DFT results

Calculations on an interstitial H2 molecule in amorphous In-Ga oxide (In:Ga = 1:2) (mean over sites beside voids) with HSE06 + transition-state theory with r2SCAN prefactors (remark: a learned potential made the glass; not checked against measurements) yield a log10 of the lowest-barrier hop's rate per second (charge 0, H2 moves to another place, at 100 °C) of -1.7, a log10 of the lowest-barrier hop's rate per second (charge 0, H2 moves to another place, at 250 °C) of 2.3 and a log10 of the lowest-barrier hop's rate per second (charge 0, H2 moves to another place, at 400 °C) of 4.5.